Simulation summary

| formula | case | method | remark | result |
|---|---|---|---|---|
| hydrogen interstitial in a-InGaZnO4 | average over samples, Fermi energy at the conduction band bottom, with respect to ½H2 | HSE06 (relaxed in HSE06) | a learned potential made the glass; the activation energy is too high, to judge by measurements | E_f + E_m (lowest formation energy, long-range migration barrier), q = +1 0.36 eV |
| H_i in a-In-Ga-Zn-O (In:Ga:Zn = 5:1:6) | N = 162 atoms, sample 7, E_F − E_CBM = 0, with respect to ½H2 | HSE06 (relaxed in HSE06) | a learned potential made the glass; the activation energy is too high, to judge by measurements | E_f + E_m (lowest formation energy, long-range migration barrier), q = +1 -0.06 eV |
| an O vacancy in amorphous In-Ga-Zn oxide (In:Ga:Zn = 10:1:1) | 177-atom sample no. 4, Fermi level at the conduction band minimum, against ½O2 | HISS | a learned potential made the glass; not checked against measurements; a lower path may be missing | E_f + E_m (lowest formation energy, long-range migration barrier), q = +2 3.36 eV |
| O vacancy in amorphous In–Zn–O with a cation ratio In:Zn of 1:3 | N = 153 atoms, sample 5, E_F − E_CBM = 0, with respect to ½O2 | HISS | a learned potential made the glass; not checked against measurements | E_f + E_m (lowest formation energy, long-range migration barrier), q = +2 4.53 eV |
| oxygen vacancy in amorphous In–Ga–Zn–O (In:Ga:Zn = 1:3:6) | N = 154 atoms, sample 8, E_F − E_CBM = 0, with respect to ½O2 | HSE | a learned potential made the glass; not checked against measurements | E_f + E_m (lowest formation energy, long-range migration barrier), q = +2 3.66 eV |
| interstitial H in amorphous In-Ga-Zn oxide (In:Ga:Zn = 1:4:1) | 174-atom sample no. 8, Fermi level at the conduction band minimum, against ½H2 | HISS | a learned potential made the glass; the activation energy is too high, to judge by measurements | E_f + E_m (lowest formation energy, long-range migration barrier), q = +1 1.35 eV |
| H_i in a-In-Ga-Zn-O (In:Ga:Zn = 2:1:1) | N = 171 atoms, sample 8, E_F − E_CBM = 0, with respect to ½H2 | r²SCAN | a learned potential made the glass; the activation energy is too high, to judge by measurements | E_f + E_m (lowest formation energy, long-range migration barrier), q = +1 -0.02 eV |
| H_i in a-In-Ga-Zn-O (In:Ga:Zn = 1:2:1) | N = 171 atoms, sample 6, E_F − E_CBM = 0, with respect to ½H2 | r²SCAN | a learned potential made the glass; the activation energy is too high, to judge by measurements | E_f + E_m (lowest formation energy, long-range migration barrier), q = +1 0.31 eV |
| interstitial H in amorphous In-Zn-O with an In/Zn atomic ratio of 2/1 | N = 168 atoms, sample 6, E_F − E_CBM = 0, with respect to ½H2 | HSE06 (relaxed in HSE06) | a learned potential made the glass; the activation energy is too high, to judge by measurements; the highest saddle's energy is only estimated | E_f + E_m (lowest formation energy, long-range migration barrier), q = +1 -0.16 eV |
| an O vacancy in amorphous In2O3 | 180-atom sample no. 1, Fermi level at the conduction band minimum, against ½O2 | r²SCAN | a learned potential made the glass; not checked against measurements; the highest saddle's energy is only estimated; corrected for the glass's own relaxation; a lower path may be missing | E_f + E_m (lowest formation energy, long-range migration barrier), q = +2 1.75 eV |
| H_i in a-In-Ga-Zn-O (In:Ga:Zn = 3:2:1) | average over samples, Fermi energy at the conduction band bottom, with respect to ½H2 | r²SCAN | a learned potential made the glass; the activation energy is too high, to judge by measurements | E_f + E_m (lowest formation energy, long-range migration barrier), q = +1 -0.05 eV |
| oxygen vacancy in amorphous In–Ga–Zn–O (In:Ga:Zn = 4:1:1) | average over samples, Fermi energy at the conduction band bottom, with respect to ½O2 | HSE06 (relaxed in HSE06) | a learned potential made the glass; not checked against measurements | E_f + E_m (lowest formation energy, long-range migration barrier), q = +2 2.95 eV |
| oxygen vacancy in amorphous In–Ga–Zn–O (In:Ga:Zn = 2:1:3) | average over samples, Fermi energy at the conduction band bottom, with respect to ½O2 | HSE06 (relaxed in HSE06) | a learned potential made the glass; not checked against measurements | E_f + E_m (lowest formation energy, long-range migration barrier), q = +2 3.05 eV |
| interstitial H in amorphous In-Ga oxide (In:Ga = 3:1) | 180-atom sample no. 2, Fermi level at the conduction band minimum, against ½H2 | HSE | a learned potential made the glass; the activation energy is too high, to judge by measurements | E_f + E_m (lowest formation energy, long-range migration barrier), q = +1 -0.14 eV |
| O vacancy in amorphous Ga–Zn–O with a cation ratio Ga:Zn of 5:1 | N = 174 atoms, sample 3, E_F − E_CBM = 0, with respect to ½O2 | HSE06 (relaxed in HSE06) | a learned potential made the glass; not checked against measurements; corrected for the glass's own relaxation | E_f + E_m (lowest formation energy, long-range migration barrier), q = +2 4.76 eV |
| interstitial H in amorphous Ga-Zn oxide (Ga:Zn = 1:2) | mean over samples, Fermi level at the conduction band minimum, against ½H2 | r²SCAN | a learned potential made the glass; the activation energy is too high, to judge by measurements | E_f + E_m (lowest formation energy, long-range migration barrier), q = +1 0.43 eV |
| interstitial H in amorphous In-Zn-O with an In/Zn atomic ratio of 1/1 | N = 162 atoms, sample 3, E_F − E_CBM = 0, with respect to ½H2 | HSE | a learned potential made the glass; the activation energy is too high, to judge by measurements | E_f + E_m (lowest formation energy, long-range migration barrier), q = +1 -0.23 eV |
| oxygen vacancy in amorphous In–Ga–Zn–O (In:Ga:Zn = 2:1:2) | N = 161 atoms, sample 4, E_F − E_CBM = 0, with respect to ½O2 | HSE | a learned potential made the glass; not checked against measurements; corrected for the glass's own relaxation | E_f + E_m (lowest formation energy, long-range migration barrier), q = +2 3.11 eV |
| H_i in a-In-Ga-Zn-O (In:Ga:Zn = 1:3:2) | N = 168 atoms, sample 5, E_F − E_CBM = 0, with respect to ½H2 | HISS | a learned potential made the glass; the activation energy is too high, to judge by measurements; the highest saddle's energy is only estimated | E_f + E_m (lowest formation energy, long-range migration barrier), q = +1 1.12 eV |
| interstitial H in amorphous In-Ga-Zn oxide (In:Ga:Zn = 4:2:3) | mean over samples, Fermi level at the conduction band minimum, against ½H2 | HISS | a learned potential made the glass; the activation energy is too high, to judge by measurements | E_f + E_m (lowest formation energy, long-range migration barrier), q = +1 0.55 eV |
| oxygen vacancy in amorphous In–Ga–Zn–O (In:Ga:Zn = 5:1:3) | N = 168 atoms, sample 3, E_F − E_CBM = 0, with respect to ½O2 | HISS | a learned potential made the glass; not checked against measurements | E_f + E_m (lowest formation energy, long-range migration barrier), q = +2 4.12 eV |
| oxygen vacancy in amorphous In–Ga–Zn–O (In:Ga:Zn = 1:1:2) | N = 162 atoms, sample 2, E_F − E_CBM = 0, with respect to ½O2 | HISS | a learned potential made the glass; not checked against measurements; the highest saddle's energy is only estimated | E_f + E_m (lowest formation energy, long-range migration barrier), q = +2 4.74 eV |
| interstitial H in amorphous In-Ga-Zn oxide (In:Ga:Zn = 1:1:4) | 156-atom sample no. 2, Fermi level at the conduction band minimum, against ½H2 | HSE06 (relaxed in HSE06) | a learned potential made the glass; the activation energy is too high, to judge by measurements | E_f + E_m (lowest formation energy, long-range migration barrier), q = +1 0.17 eV |
| interstitial H in amorphous Ga-Zn-O with an Ga/Zn atomic ratio of 2/1 | N = 168 atoms, sample 5, E_F − E_CBM = 0, with respect to ½H2 | DD-PBE0 | a learned potential made the glass; the activation energy is too high, to judge by measurements | E_f + E_m (lowest formation energy, long-range migration barrier), q = +1 1.56 eV |